Calculated properties

With vdW-DF-cx, we obtain for TaPb2LiO5 in P4mm a formation energy from the elements of -2.0 eV atom⁻¹.
Calculations on NiLi2TeO6 in Fdd2 with r2SCAN+U yield a formation energy from the elements of -1.4 eV atom⁻¹.
Calculations on Ac3CmBi4 in I4/mmm with r2SCAN meta-GGA yield a formation energy from the elements of -1.2 eV atom⁻¹.
Calculations on V6ScGe4Si2 in P6/mmm with r2SCAN meta-GGA yield a formation energy from the elements of -0.5 eV atom⁻¹.